{"compound": "Cd2InSbO6", "space_group": "R3, rhombohedral", "system": "+0.75% [0001] uniaxial strain", "method": "HSE06", "average volume per atom [Å³ per atom]": 13}
{"compound": "CsSbCl6", "space_group": "R-3m", "method": "PET-MAD-S 1.6 (machine-learned potential)", "average volume per atom [Å³ per atom]": 33}
{"compound": "Ca2NiAu3Ga4", "space_group": "P-4m2, tetragonal", "system": "biaxially strained by +2.4% in the (100) plane", "method": "HSE06", "average volume per atom [Å³ per atom]": 20}
{"compound": "Yb4SiSe3", "space_group": "Fmmm", "method": "r2SCAN", "average volume per atom [Å³ per atom]": 25}